First-principles data

| crystal | symmetry | case | theory | remark | result |
|---|---|---|---|---|---|
| monoclinic ordered Hf0.25Ti0.75Si | Pm | - | r2SCAN meta-GGA | - | shortest Ti–neighbor distance in the first coordination shell 2.563 Å; longest Ti bond length in the first coordination shell 2.826 Å |
| HfZr2TiO8 | Cm | - | r2SCAN meta-GGA | - | shortest Ti–neighbor distance in the first coordination shell 1.929 Å; longest Ti bond length in the first coordination shell 2.032 Å |
| monoclinic NbV2TiO8 | Pm | under +4.5% shear between [010] and [100] | DFT (PBE) | doubtful: the cells may differ in a second way, such as a distortion that only some of them made, so their differences needn't come from the stated change | shortest Ti–neighbor distance in the first coordination shell 1.878 Å; longest Ti bond length in the first coordination shell 1.976 Å |
| orthorhombic TiNb3O8 | Cmmm | -3% [010] uniaxial strain | DFT (PBE) | doubtful | shortest Ti–neighbor distance in the first coordination shell 1.924 Å |
| monoclinic ordered Zr0.4Ti0.6N | C2/m | - | DFT (PBE) | - | shortest Ti–neighbor distance in the first coordination shell 2.116 Å; longest Ti bond length in the first coordination shell 2.229 Å |
| monoclinic ordered Hf0.25Ti0.75O2 | Cm | - | DFT (PBEsol) | - | shortest Ti–neighbor distance in the first coordination shell 1.737 Å; longest Ti bond length in the first coordination shell 2.259 Å |
| monoclinic ordered Zr0.5Ti0.5O2 | Pc | - | DFT (PBEsol) | - | shortest Ti–neighbor distance in the first coordination shell 1.835 Å; longest Ti bond length in the first coordination shell 2.075 Å |
| monoclinic TiZrHf2O8 | P2 | - | DFT (PBEsol) | - | shortest Ti–neighbor distance in the first coordination shell 1.956 Å; longest Ti bond length in the first coordination shell 2.018 Å |
| monoclinic ordered Hf0.375Ti0.625N | P2/m | - | r2SCAN meta-GGA | - | shortest Ti–neighbor distance in the first coordination shell 2.114 Å; longest Ti bond length in the first coordination shell 2.211 Å |
| baddeleyite-type TiO2 | P21/c | - | r2SCAN meta-GGA | - | shortest Ti–neighbor distance in the first coordination shell 1.877 Å; longest Ti bond length in the first coordination shell 2.195 Å |
| monoclinic Nb4Ti4C5 | Cm | - | DFT (PBEsol) | - | shortest Ti–neighbor distance in the first coordination shell 2.095 Å; longest Ti bond length in the first coordination shell 2.139 Å |
| monoclinic VNbTi2O8 | Cm | - | DFT (PBEsol) | - | shortest Ti–neighbor distance in the first coordination shell 1.836 Å; longest Ti bond length in the first coordination shell 2.159 Å |